DFT results

hexagonal BN (0001) deposited on monoclinic PbTi<sub>3</sub>O<sub>7</sub> (001) by r2SCAN+rVV10 with HSE06 band edges -> valence band step from PbTi<sub>3</sub>O<sub>7</sub> to BN 0.136 eV, conduction band step from PbTi<sub>3</sub>O<sub>7</sub> to BN 2.37 eV